DFT results

orthorhombic MoWTe4 in Cmm2; r2SCAN meta-GGA (remark: signs depend on the cell's orientation); frequency-doubling coefficient d33: -7.39 pm/V; frequency-doubling coefficient d32: -6.70 pm/V; frequency-doubling coefficient d31: 6.20 pm/V
YGaS3 in Ama2; r2SCAN meta-GGA (remark: signs depend on the cell's orientation); frequency-doubling coefficient d33: -11.3 pm/V; frequency-doubling coefficient d31: 10.9 pm/V; frequency-doubling coefficient d32: 1.69 pm/V
cubic RhSbSe in P213; r2SCAN meta-GGA (remark: signs depend on the cell's orientation); frequency-doubling coefficient d14: -15.4 pm/V
trigonal silver aluminum disulfide (AgAlS2) in P3m1; r2SCAN meta-GGA (remark: signs depend on the cell's orientation); frequency-doubling coefficient d33: -10.8 pm/V; frequency-doubling coefficient d31: -5.67 pm/V; frequency-doubling coefficient d22: -1.24 pm/V
AgPtPS2 in Cmc21; r2SCAN meta-GGA (remark: signs depend on the cell's orientation); frequency-doubling coefficient d32: 148 pm/V; frequency-doubling coefficient d33: -54.4 pm/V; frequency-doubling coefficient d31: -6.90 pm/V
tetragonal cadmium germanium nitride (CdGeN2) in I-42d; r2SCAN meta-GGA (remark: signs depend on the cell's orientation); frequency-doubling coefficient d14: 2.04 pm/V
monoclinic PZT 80/20 (Pb5Zr4TiO15) in Cm; r2SCAN meta-GGA (remark: signs depend on the cell's orientation); frequency-doubling coefficient d11: -6.14 pm/V; frequency-doubling coefficient d13: -4.89 pm/V; frequency-doubling coefficient d32: 2.87 pm/V; frequency-doubling coefficient d33: 1.59 pm/V; frequency-doubling coefficient d12: 1.50 pm/V; frequency-doubling coefficient d31: 0.26 pm/V
stannite-type InZn2CuSe4; r2SCAN meta-GGA (remark: signs depend on the cell's orientation); frequency-doubling coefficient d14: 27.8 pm/V
beta1-ThK2F6; r2SCAN meta-GGA (remark: signs depend on the cell's orientation); frequency-doubling coefficient d11: -0.42 pm/V
zinc-blende cadmium(II) sulfide; r2SCAN meta-GGA (remark: signs depend on the cell's orientation); frequency-doubling coefficient d14: 16.4 pm/V
tetragonal cadmium telluromolybdate (CdMoTeO6) in P-421m; r2SCAN meta-GGA (remark: signs depend on the cell's orientation); frequency-doubling coefficient d14: 5.64 pm/V
chalcopyrite LiGaTe2 in I-42d; r2SCAN meta-GGA (remark: signs depend on the cell's orientation); frequency-doubling coefficient d14: 48.3 pm/V
hexagonal CuNd3GeS7 in P63; r2SCAN meta-GGA (remark: signs depend on the cell's orientation); frequency-doubling coefficient d31: 3.85 pm/V; frequency-doubling coefficient d33: -0.83 pm/V
cubic GaRhTiMg in F-43m; r2SCAN meta-GGA (remark: signs depend on the cell's orientation); frequency-doubling coefficient d14: 28.6 pm/V
monoclinic B2S2O9 in C2; r2SCAN meta-GGA (remark: signs depend on the cell's orientation); frequency-doubling coefficient d16: 0.97 pm/V; frequency-doubling coefficient d23: -0.84 pm/V; frequency-doubling coefficient d14: 0.49 pm/V; frequency-doubling coefficient d22: 0.06 pm/V
In2AlAsSe3 in Cm; r2SCAN meta-GGA (remark: signs depend on the cell's orientation); frequency-doubling coefficient d32: 54.2 pm/V; frequency-doubling coefficient d11: -44.4 pm/V; frequency-doubling coefficient d31: -24.6 pm/V; frequency-doubling coefficient d13: 23.1 pm/V; frequency-doubling coefficient d33: 14.4 pm/V; frequency-doubling coefficient d12: 4.98 pm/V
K3WO(SH)S3 in Pmn21; r2SCAN meta-GGA (remark: signs depend on the cell's orientation); frequency-doubling coefficient d31: 2.87 pm/V; frequency-doubling coefficient d33: 0.80 pm/V; frequency-doubling coefficient d32: -0.63 pm/V
AgMg2GaTe4 in I-42m; r2SCAN meta-GGA (remark: signs depend on the cell's orientation); frequency-doubling coefficient d14: -38.3 pm/V
SrAu2GeSe4 in I222; r2SCAN meta-GGA (remark: signs depend on the cell's orientation); frequency-doubling coefficient d14: -28.7 pm/V
triclinic AsTeSe2 in P1; r2SCAN meta-GGA (remark: signs depend on the cell's orientation); frequency-doubling coefficient d22: 9.75 pm/V; frequency-doubling coefficient d32: -9.02 pm/V; frequency-doubling coefficient d16: 3.38 pm/V; frequency-doubling coefficient d13: 0.73 pm/V
orthorhombic Sr2GeSe2S2 in Ama2; r2SCAN meta-GGA (remark: signs depend on the cell's orientation); frequency-doubling coefficient d31: 16.2 pm/V; frequency-doubling coefficient d32: -15.9 pm/V; frequency-doubling coefficient d33: -5.90 pm/V
tetragonal B2AsP in I-42d; r2SCAN meta-GGA (remark: signs depend on the cell's orientation); frequency-doubling coefficient d14: 12.6 pm/V
sodalite-type Mg4P6N12S; r2SCAN meta-GGA (remark: signs depend on the cell's orientation); frequency-doubling coefficient d14: 2.58 pm/V
monoclinic Ca2TiO9P2 in Cc; r2SCAN meta-GGA (remark: signs depend on the cell's orientation); frequency-doubling coefficient d33: 7.57 pm/V; frequency-doubling coefficient d11: 4.58 pm/V; frequency-doubling coefficient d13: 3.30 pm/V; frequency-doubling coefficient d31: 3.23 pm/V; frequency-doubling coefficient d32: 0.96 pm/V; frequency-doubling coefficient d12: 0.93 pm/V